formula & symmetry & method & remark & result \\
\hline
K3Pr3ZrS8 & R-3m, #166 & HSE06 & 4f levels left out & theoretical smallest direct gap 2.70 eV \\
Mg5PdAu2In2 & P4/mbm, #127 & r2SCAN & - & 5p orbital population per In atom (occupied states) 2.8; occupied In 5p band center relative to the Fermi level -2.87 eV \\
ZrTa3Nb4 & P4/mmm & r2SCAN & - & CIELAB lightness L* 73; redness (a*) 9; b* coordinate in CIELAB colour space -2; chroma C* 9 \\
LaAu2Bi & P6_3/mmc, #194 & r2SCAN+rVV10 & - & Im ε_inter at ħω = 0.5 eV 57; Im ε_inter at ħω = 0.75 eV 51; Im ε_inter at ħω = 1 eV 36; Im ε_inter at ħω = 1.25 eV 28; Im ε_inter at ħω = 1.5 eV 26; Im ε_inter at ħω = 2 eV 17 \\